Calculated properties

With PBEsol+DMFT, we obtain for a sheet of HfTi2Te6 [P-31m] (1 layer) a largest screened d-shell local moment in the paramagnetic phase of 0.135 μB, a largest unscreened (instantaneous) d-shell local moment of 1.520 μB and a quasiparticle mass enhancement of 1.142.
Calculations on FeAg3F7 [Cmmm] with PBEsol+DMFT (remark: not the ground state) yield a largest screened d-shell local moment in the paramagnetic phase of 4.817 μB and a largest unscreened (instantaneous) d-shell local moment of 4.835 μB.
With PBEsol+DMFT, we obtain for V3Fe4Ga [Pmmm] a largest screened d-shell local moment in the paramagnetic phase of 1.051 μB, a largest unscreened (instantaneous) d-shell local moment of 1.974 μB and a quasiparticle mass enhancement of 1.977.
With PBEsol+DMFT, we obtain for a (100)-oriented slab of Nb3W4Mo4 (ca. 14 Å thick, in the ordered crystal's own setting, outermost W sites occupied by Co) a largest screened d-shell local moment in the paramagnetic phase of 0.542 μB, a largest unscreened (instantaneous) d-shell local moment of 1.789 μB and a quasiparticle mass enhancement of 1.409.
With PBEsol+DMFT, we obtain for FePtNi6 [P-6m2] a largest screened d-shell local moment in the paramagnetic phase of 2.754 μB and a largest unscreened (instantaneous) d-shell local moment of 2.916 μB.
Calculations on Zr4V2C3N3 [P3m1] with PBEsol+DMFT yield a largest screened d-shell local moment in the paramagnetic phase of 1.381 μB and a largest unscreened (instantaneous) d-shell local moment of 2.123 μB.
With PBEsol+DMFT, we obtain for HfFe6Zn6 [C2/m] a largest screened d-shell local moment in the paramagnetic phase of 1.544 μB and a largest unscreened (instantaneous) d-shell local moment of 2.215 μB.
With PBEsol+DMFT, we obtain for manganese substituting for mercury (Mn_Hg) in cinnabar-type mercuric oxide (1 out of 12) a largest screened d-shell local moment in the paramagnetic phase of 4.743 μB and a largest unscreened (instantaneous) d-shell local moment of 4.770 μB.
With PBEsol+DMFT, we obtain for a neutral O vacancy in TiMn2O6 [P-31m] (27-atom cell) (remark: not the ground state) a largest screened d-shell local moment in the paramagnetic phase of 3.768 μB and a largest unscreened (instantaneous) d-shell local moment of 3.878 μB.
With PBEsol+DMFT, we obtain for the (010) surface of MgRh3In2 [Cmmm] (13.4 Å film) a largest screened d-shell local moment in the paramagnetic phase of 0.061 μB, a largest unscreened (instantaneous) d-shell local moment of 1.113 μB and a quasiparticle mass enhancement of 1.134.
With PBEsol+DMFT, we obtain for chlorine substituting for oxygen (Cl_O) in Ba2FeNbO6 (barium iron niobate) [Fm-3m] (1 out of 24) (remark: not the ground state) a largest screened d-shell local moment in the paramagnetic phase of 4.722 μB and a largest unscreened (instantaneous) d-shell local moment of 4.749 μB.
With PBEsol+DMFT, we obtain for gallium substituting for zinc (Ga_Zn) in Ni9ZnSb2 [P4/mmm] (1 out of 4) a largest screened d-shell local moment in the paramagnetic phase of 0.236 μB and a largest unscreened (instantaneous) d-shell local moment of 1.011 μB.
Calculations on a neutral vacant selenium site (Va_Se) (next to 3 Mn) in SrCuMnSe3 [P21/m] (24-site supercell) with PBEsol+DMFT yield a largest screened d-shell local moment in the paramagnetic phase of 4.380 μB and a largest unscreened (instantaneous) d-shell local moment of 4.436 μB.
With PBEsol+DMFT, we obtain for Ti4SiN2 [Cmcm] a largest screened d-shell local moment in the paramagnetic phase of 0.102 μB, a largest unscreened (instantaneous) d-shell local moment of 1.552 μB and a quasiparticle mass enhancement of 1.179.
With PBEsol+DMFT, we obtain for a (110)-oriented surface of Nb2CrRu [P4/mmm] (film thickness 6.6 Å) a largest screened d-shell local moment in the paramagnetic phase of 2.079 μB and a largest unscreened (instantaneous) d-shell local moment of 2.822 μB.
With PBEsol+DMFT, we obtain for a (110)-oriented surface of Sc2RuIr [Fm-3m] (film thickness 4.5 Å) a largest screened d-shell local moment in the paramagnetic phase of 0.242 μB, a largest unscreened (instantaneous) d-shell local moment of 1.466 μB and a quasiparticle mass enhancement of 1.157.
Calculations on neutral carbon at an interstitial site (C_i) in MnHfAs2 [P-3m1] (32-site supercell) with PBEsol+DMFT yield a largest screened d-shell local moment in the paramagnetic phase of 3.763 μB and a largest unscreened (instantaneous) d-shell local moment of 3.888 μB.
Calculations on gold substituting for silver (Au_Ag) in Mg2NiAg [P4/mmm] (1 out of 8) with PBEsol+DMFT yield a largest screened d-shell local moment in the paramagnetic phase of 0.080 μB and a largest unscreened (instantaneous) d-shell local moment of 0.850 μB.
With PBEsol+DMFT, we obtain for Zr10CrSb4As [C2] a largest screened d-shell local moment in the paramagnetic phase of 0.720 μB and a largest unscreened (instantaneous) d-shell local moment of 2.182 μB.
With PBEsol+DMFT, we obtain for a (100)-oriented surface of Ba2Mn3As2O2 [I4/mmm] (film thickness 7.8 Å) (remark: not the ground state) a largest screened d-shell local moment in the paramagnetic phase of 4.695 μB and a largest unscreened (instantaneous) d-shell local moment of 4.726 μB.
Calculations on a neutral boron-on-manganese antisite (B_Mn) in Mg2MnIr5B2 [P4/mbm] (40-site supercell) with PBEsol+DMFT (remark: not the ground state) yield a largest screened d-shell local moment in the paramagnetic phase of 3.338 μB and a largest unscreened (instantaneous) d-shell local moment of 3.549 μB.
With PBEsol+DMFT, we obtain for neutral neon at an interstitial site (Ne_i) in CuMnSnSe4 [Imma] (28-site supercell) a largest screened d-shell local moment in the paramagnetic phase of 4.227 μB and a largest unscreened (instantaneous) d-shell local moment of 4.303 μB.
Calculations on gallium substituting for manganese (Ga_Mn) in full-Heusler MnCo2Ge (1 out of 8) with PBEsol+DMFT yield a largest screened d-shell local moment in the paramagnetic phase of 3.372 μB and a largest unscreened (instantaneous) d-shell local moment of 3.557 μB.
With PBEsol+DMFT, we obtain for a (10-11)-oriented surface of CoPt4 [R-3m] (film thickness 4.7 Å) a largest screened d-shell local moment in the paramagnetic phase of 1.613 μB and a largest unscreened (instantaneous) d-shell local moment of 1.935 μB.
With PBEsol+DMFT, we obtain for bismuth substituting for sulfur (Bi_S) in braggite PdPt3S4 (1 out of 16) (remark: doubtful: a reported test of magnetic order or of stability may not show what is said of it) a largest screened d-shell local moment in the paramagnetic phase of 0.035 μB and a largest unscreened (instantaneous) d-shell local moment of 0.832 μB.
With PBEsol+DMFT, we obtain for ZrNbFeCo3 [R3m] a largest screened d-shell local moment in the paramagnetic phase of 0.877 μB, a largest unscreened (instantaneous) d-shell local moment of 1.974 μB and a quasiparticle mass enhancement of 1.604.
Calculations on a neutral platinum-on-scandium antisite (Pt_Sc) in Sc2CrPt9 [P4/mmm] (24-site supercell) with PBEsol+DMFT yield a largest screened d-shell local moment in the paramagnetic phase of 4.069 μB and a largest unscreened (instantaneous) d-shell local moment of 4.196 μB.
With PBEsol+DMFT, we obtain for Sc2Mn2CSi2 [I4/mmm] a largest screened d-shell local moment in the paramagnetic phase of 0.597 μB and a largest unscreened (instantaneous) d-shell local moment of 1.972 μB.
Calculations on a (001)-oriented slab of CrAl2 (ca. 12 Å thick, outermost aluminum exchanged for gallium) with PBEsol+DMFT yield a largest screened d-shell local moment in the paramagnetic phase of 3.575 μB and a largest unscreened (instantaneous) d-shell local moment of 3.787 μB.
With PBEsol+DMFT, we obtain for a (001)-oriented slab of NiCuTe (ca. 12 Å thick, in the ordered crystal's own setting, outermost Cu sites occupied by Fe) a largest screened d-shell local moment in the paramagnetic phase of 2.713 μB and a largest unscreened (instantaneous) d-shell local moment of 2.835 μB.
With PBEsol+DMFT, we obtain for CuS [F-43m] a largest screened d-shell local moment in the paramagnetic phase of 0.030 μB, a largest unscreened (instantaneous) d-shell local moment of 0.557 μB and a quasiparticle mass enhancement of 1.040.
With PBEsol+DMFT, we obtain for a (110)-oriented surface of Fe2CoPd3 [P4/mmm] (film thickness 3.7 Å) a largest screened d-shell local moment in the paramagnetic phase of 2.953 μB and a largest unscreened (instantaneous) d-shell local moment of 3.033 μB.